Q: What does LAK on r2SCAN+rVV10 geometries give for HfS2(P-3m1):Re_Hf 2.08%, 3.1×10²⁰ cm⁻³ (bulk layered crystal, periodic array of neutral dopants, at the undoped r2SCAN+rVV10 lattice, no spin-orbit coupling) (remark: not checked against measurements)?
A: The mean energy of the minority-spin Re d level in the conduction band (above the valence band edge) is 1.76 eV, the bottom of the minority-spin Re d level in the conduction band (above the valence band edge) is 1.59 eV, the top of the minority-spin Re d level in the conduction band (above the valence band edge) is 1.83 eV, the filling of the minority-spin Re d level in the conduction band is 0.0 % and the share on Re of the minority-spin Re d level in the conduction band is 34 %.